Computed values

Calculations on Al(C2H5)Cl adsorbed on Al/Cu-terminated η2-CuAl(001) (axes b < c < a) with rev-vdW-DF2 yield an aluminum–chlorine bond length in the adsorbate of 2.33 Å.
Calculations on Al(acac)Cl adsorbed on Al-terminated Ni2Al3(10-11) (acac: acetylacetonate) with rev-vdW-DF2 yield an aluminum–chlorine bond length in the adsorbate of 2.13 Å.